{"compound": "Ga7As6Sb", "space_group": "I-4m2", "system": "neutral Ga vacancy (site 4 of 4), relative to the pure elements, supercell of 28 atoms", "method": "DFT-r2SCAN", "defect formation enthalpy ΔH_f [eV]": 3.77}
{"compound": "Y3AgGa12", "space_group": "P4/mmm", "system": "neutral Y vacancy (site 1 of 2), 32-atom cell, from the pure elements", "method": "DFT-PBEsol", "defect formation enthalpy ΔH_f [eV]": 3.19}